DFT results

With r2SCAN ΔSCF, we obtain for interstitial Ag in β-trisilicon tetranitride (space group P6_3/m) (charge -1, atom: Si with 4 N at 1.78 to 1.83 Å, 2.5 Å from the defect) (remark: such values missed their lab check; the frozen core may make Si's shifts 10 to 20% too large) a core-level Si 2p binding-energy shift (relative to the perfect crystal) of -1.16 eV, an initial-state part of the Si 2p shift (relative to the perfect crystal) of -0.58 eV and a final-state (screening) part of the Si 2p shift (relative to the perfect crystal) of -0.58 eV.
Calculations on Zn/Si co-substituted GaN in the layered hexagonal phase, kept flat, with cation-site fractions of 8.33% and 8.33%, respectively (stress-free, one quasi-random Ga40Zn4Si4N48 cell) with r2SCAN+rVV10 yield a volume per cation site of 21.81 Å³ and a c/a ratio of 1.413.
With PBE0-D3(BJ)//ωB97X-D3(BJ), we obtain for the gas-phase dissociative ionization e⁻ + ZnCl(OtBu) → Zn(OtBu)⁺ + Cl + 2 e⁻ (remark: not checked against measurements) a thermochemical threshold energy at 0 K of 12.41 eV.
Calculations on interstitial Zn in diamond cubic elemental silicon (charge +1, 1 unpaired electron, no free-carrier scattering) with PBEsol (partly with r2SCAN force constants) + T-matrix and Boltzmann transport (remark: the same calculation in r2SCAN missed its lab check on dopants that give free carriers; leaves out scattering by the defect's spin or reorientation) yield a lattice thermal conductivity at 300 K (1e17 defects/cm³) of 131 W/(m K), a lattice thermal conductivity at 300 K (1e18 defects/cm³) of 127 W/(m K), a lattice thermal conductivity at 300 K (1e19 defects/cm³) of 108 W/(m K), a lattice thermal conductivity at 300 K (1e20 defects/cm³) of 65.1 W/(m K) and a lattice thermal conductivity at 300 K (1e21 defects/cm³) of 26.0 W/(m K).
Calculations on an O atom (bonded to 2 In, 1 Ga and 1 Zn; 3.19 Å from the defect) at interstitial H (charge -1; as a hydroxyl; nearest metals Zn at 2.4 Å, Zn at 2.5 Å, In at 2.6 Å, In at 2.6 Å and In at 2.7 Å) in amorphous multicomponent oxide with In, Ga and Zn cations in a mole ratio of 2:1:3 with DFT-r2SCAN (remark: such values missed their lab check; a learned potential made the glass; metals trap two of the electrons, and in HSE06 such forms are almost never as stable as charge +1; includes a lasting rearrangement of the glass) yield a quadrupole coupling C_Q of ¹⁷O of 2.49 MHz and a field-gradient asymmetry η of 0.38.
Calculations on an O atom (bonded to 1 In and 2 Ga; 3.30 Å from the defect) at an O vacancy (charge +2; the missing O was bonded to 4 Ga; nearest metals Ga at 2.1 Å, Ga at 2.1 Å, Ga at 2.1 Å, Ga at 2.2 Å and Ga at 3.3 Å) in amorphous In-Ga oxide (In:Ga = 1:2) with DFT-r2SCAN (remark: such values missed their lab check; a learned potential made the glass) yield a quadrupole coupling C_Q of ¹⁷O of 5.82 MHz and a field-gradient asymmetry η of 0.53.
Calculations on Al diffusion via vacancies in pentatitanium trisilicide (space group P6_3/mcm) (on Ti's site, paired with a vacancy of Ti) with DFT-r2SCAN yield a magnetic moment of Al (in the lowest state) of 0.01 μB, a relaxation volume (in the lowest state) of -7.8 Å³, a shortest Al-Si distance (in the lowest state) of 2.55 Å and a shortest Al-Ti distance (in the lowest state) of 2.74 Å.
Calculations on a surface Ta atom (bonded to H and 10 Ta, and to O of the adsorbate; level with the adsorbate-free surface's top heavy atom) beside reacted H2O (split into OH (on Ta) and H (on Ta)) on clean Ta(110) (coverage 0.81 per nm²) with r2SCAN+rVV10 (remark: other products may be lower) yield a bond length Ta-H of 2.01 Å, a shortest bond length Ta-Ta of 2.80 Å, a longest bond length Ta-Ta of 3.32 Å and a bond length Ta-O (to the adsorbate) of 2.22 Å.
Calculations on the reaction Hf(NMe2)4 → C8H23HfN4* + H* (by C-H scission; Hf(NMe2)4 = tetrakis(dimethylamido)hafnium) at a full inhibitor layer of butanethiol (bound by BuSH → C4H9S* + ½ H2; 5.9 per nm²), less one molecule per cell, on clean Mo(110) (1.54 nm² cell) with r2SCAN+rVV10 (remark: an unconfirmed saddle) yield a reacting C-H distance at the transition state of 1.94 Å, a reacting H-Mo distance at the transition state of 1.98 Å and a reacting C-Mo distance at the transition state of 3.46 Å.
Calculations on an O atom (bonded to 3 In and 1 Zn; to 3 In and 1 Ga without the defect; 2.70 Å from the defect) at interstitial H (charge -1; as a hydroxyl; nearest metals Ga at 2.5 Å, Ga at 2.6 Å, In at 2.7 Å, In at 2.7 Å and In at 2.8 Å) in amorphous multicomponent oxide with In, Ga and Zn cations in a mole ratio of 2:1:1 with DFT-r2SCAN (remark: not checked against measurements; a learned potential made the glass; metals trap two of the electrons, and in HSE06 such forms are almost never as stable as charge +1; includes a lasting rearrangement of the glass; without the cell's charged background, about 0.2 eV higher per unit of positive charge; with the core hole its sign may differ) yield an initial-state O 1s binding-energy shift (relative to its element's mean in the defect-free film) of -0.02 eV and an initial-state O 1s binding-energy shift (relative to the same atom without the defect) of -0.22 eV.
With RPBE on rescaled rev-vdW-DF2 geometries, we obtain for one C dopant at a first-layer Rh lattice site of the Rh(110) slab (C relaxes off the site) (remark: the same calculation in rev-vdW-DF2 missed its lab check on pure metals) a substitution energy (C taken from gaseous CH4 minus 2 H2, Rh returned to solid Rh) of 2.08 eV and a segregation energy (from the like site 5.2 Å deep, negative if this site is favored) of -1.34 eV.
With transition-state theory on optB88-vdW//r2SCAN+rVV10, we obtain for the reaction HfCl4 → HfCl3* + Cl* at a full inhibitor layer of methanethiol (bound by MeSH → CH3S* + ½ H2; 8.1 per nm²) on clean W(110) (1.48 nm² cell, gas at 10 Pa) (remark: not checked against measurements; a product has no bond to the surface, and might desorb; other bonds change too; the inhibitors move aside, over an unknown barrier; with estimated vibrations) a log10 of the reverse rate constant in s⁻¹ (250 °C) of 12.2.
With r2SCAN with semicore states, we obtain for a Ga atom (bonded to 5 O at 1.88 to 2.00 Å) in InGaZnO4 with an amorphous structure (defect-free, quenched sample 3) (remark: such values missed their lab check; a learned potential made the glass) a quadrupole coupling C_Q of ⁷¹Ga of -8.0 MHz.
Calculations on the aqueous conversion of [Cu(NO2)(H2O)5]⁺ (octahedral, doublet, ligand bound by 1 N) to [Cu(NO2)(H2O)4]⁺ (square pyramidal, doublet, ligand bound by 1 N) (balanced by liquid water; ligand, in any protonation state: nitrite) with r2SCAN-D4/SMD//B3LYP-D4 with no outer waters (remark: not checked against measurements) yield a standard Gibbs energy change at 25 °C of -1.3 kJ/mol.
Calculations on the reaction Al(dmap)I2* → AlI2* + dmap* on Al/Ni-terminated NiAl(110) (dmap: 1-dimethylamino-2-propoxide) with harmonic transition-state theory on RPBE//rev-vdW-DF2 (remark: a bond is so stretched that an adsorbate may be little more than its pieces; the barrier may be far too high, as the path may not begin at the reactant's lowest pose; DFT didn't follow the whole path; the reactant is unbound in this method, so this means little) yield a log10 of the forward rate constant in s⁻¹ (200 °C) of 6.3, a log10 of the forward rate constant in s⁻¹ (300 °C) of 7.6 and a log10 of the forward rate constant in s⁻¹ (400 °C) of 8.5.
Calculations on an added O atom (bonded to 5 Ta at 2.11 to 2.54 Å; in the electrode's outer plane) at O on N's site (in the electrode's outer plane) in a stack of monoclinic HfO2(001) film with TaN(001) top and bottom electrodes with r2SCAN ΔSCF (remark: atoms' shifts narrowly missed their lab check; one small model of the interface; the stack has a lower, rebuilt form; the shift's zero is unsure by a few tenths of an eV) yield a core-level O 1s binding-energy shift (relative to the mean line 3 to 5.5 Å from the metal in the monoclinic HfO2(001) without the defect) of 0.02 eV.
Calculations on a Si DB (back bonds: 2 Ge, 1 O) near the HfO2/SiO2/Si0.75Ge0.25(001) interface (Si0.75Ge0.25 pseudomorphic to Si) (0.4 Å into the Si0.75Ge0.25 from interface 4, the lower (001) face of Si0.75Ge0.25 against SiO2, total charge 0, reaction: Si• + H2 → Si-H + H) with DFT-r2SCAN (remark: one path at one site in one model; the released atom ends up bonded, not free; only H's modes are counted; the same calculation in HSE06 missed its lab check) yield a zero-point correction to the forward barrier (with hydrogen) of -0.152 eV, a zero-point correction to the forward barrier (with deuterium) of -0.107 eV, a zero-point correction to the reverse barrier (with hydrogen) of -0.164 eV, a zero-point correction to the reverse barrier (with deuterium) of -0.116 eV, a zero-point correction to the reaction energy (with hydrogen) of 0.013 eV and a zero-point correction to the reaction energy (with deuterium) of 0.009 eV.
Calculations on the aqueous cleavage of the Si-Br bond of Si(SiH3)3-Br (a cluster model of silicon after a halogen's etch) by water (helped by NH4⁺) (3 further explicit waters, etchant at 1 mol/L, associative path) with ωB97M-V/SMD//B3LYP-D4 (remark: this method missed its lab check; the change with temperature is unreliable) yield a Gibbs energy barrier at 80 °C (largest rise from the reactants or any minimum reached first) of 45.8 kJ/mol and a log10 of the Eyring rate per bond in s⁻¹ (80 °C, 1 mol/L of etchant) of 6.1.
With CCSD(T)//ωB97M-V, we obtain for the gas-phase reaction Zr(NHMe)4 → ZrH(NHMe)3 + HN=CH2 (remark: not checked against measurements; the saddle lies below the separated products) an activation enthalpy at 298 K (one step) of 165.1 kJ/mol.
Calculations on o-Hf0.5Zr0.5O2 (Pca2₁, polar) with 1.56% of O sites vacant and uncompensated (stress-free, one quasi-random Hf16Zr16O63 cell, uniform polarization reversal through the tetragonal structure) with DFT-PBEsol (remark: the same calculation in r2SCAN+rVV10 missed its lab check; real films switch at far lower fields) yield an intrinsic coercive field from the path's steepest slope (forward) of 14.7 MV/cm and an intrinsic coercive field from the path's steepest slope (backward) of 13.8 MV/cm.
Calculations on Mo_3 cluster adsorbed on Ru(0001) (lowest form found, unreacted with the surface) with r2SCAN+rVV10 (remark: this method missed its lab check) yield a binding energy per atom against isolated adatoms (positive if bound) of -0.02 eV, an energy to detach one atom as an isolated adatom of 0.15 eV, an energy per atom relative to the bulk metal of 0.96 eV and a binding energy per atom against free atoms (positive if bound) of 5.03 eV.
Calculations on P at the Si position in disilicon dinitride oxide (space group Cmc2_1) (charge 0, spin 1/2, about C1 symmetry, nucleus: Si with 1 O at 1.62 Å and 3 N at 1.71 to 1.73 Å, 3.02 Å from the atom with the most spin) with DFT-HSE06 (remark: this charge is never the stable one; the isotropic part lacks core polarization) yield an isotropic ²⁹Si hyperfine coupling a of -29.7 MHz and an axial ²⁹Si hyperfine coupling b (A∥ = a + 2b) of -2.02 MHz.
Calculations on one Li atom on suspended single-layer 1H-WS2 with one O substituting for S on the upper side (where it lands from above, in a periodic sheet of 81 atoms) with r2SCAN+rVV10 (remark: the spin state depends on the k-mesh) yield a highest filled level relative to the vacuum (on the atom's side) of -3.72 eV and a lowest empty level relative to the vacuum (on the atom's side) of -3.64 eV.
With RPBE//rev-vdW-DF2, we obtain for surface-bound AlO on aluminum-terminated RuAl(100) (remark: the same calculation in rev-vdW-DF2 missed its lab check) a formation energy (against Al(s), H2O(g) and H2(g)) of -0.80 eV.